Computed values

formula  symmetry  method  remark  mixing energy relative to Ta3Ru4Al and Ta3Ir4Al in the P4/mmm structure [meV atom⁻¹]
Ta6Ir5Ru3Al2  I4mm  rSCAN  doubtful: it includes the strain energy of another functional's geometry  35.54